Computed values

When the Fe interstitial in PZT 50/50 (Pb₂ZrTiO₆) [R3m] is calculated with HSE06 (remark: a lower state may be missing; this method missed its lab check on levels), the PL FWHM (300 K, electron capture, initial charge +3) is 0.78 eV. We ran PBEsol on r²SCAN geometries on an extra Rh atom in amorphous MgSiO3 (charge +1, mean over cells) (remark: not checked against measurements; a learned potential made the glass; the glass settles at the lowest site, which raises the barrier) and found that its Em (10 Å, from lowest-energy site) is 2.26 eV. When a Si atom (in C3H9Si; bonded to 3 C, and to O of the surface) of reacted SiMe3Cl (split into C3H9Si (on O) and Cl (on Al)) on hydroxyl-terminated alpha-Al₂O₃(11̄02) with 4.1 terminal and 4.1 bridging OH groups per square nanometer (θ = 0.82 nm⁻²) is calculated with r²SCAN+rVV10 (remark: other products may be lower), the length of the shortest silicon–carbon bond is 1.85 Å, the longest Si–C bond is 1.86 Å, the bond length between adsorbate Si and surface O is 1.71 Å and the height along the surface normal, measured from the adsorbate-free slab's topmost heavy atom is 1.5 Å. When the reaction RhO2* → RhO* + O* on Rh(100) is calculated with r²SCAN+rVV10//rev-vdW-DF2 (remark: the same calculation in rev-vdW-DF2 missed its lab check), the transition-state energy relative to the adsorbed reactant is 0.52 eV.